Computed values

| formula | method | remark | hcp−fcc hollow-site energy difference [eV] |
|---|---|---|---|
| one copper adatom on a 1×1 commensurate ruthenium overlayer two atomic layers thick on Ir(111) | r2SCAN+rVV10 | the added element's arrangement is assumed | -0.042 |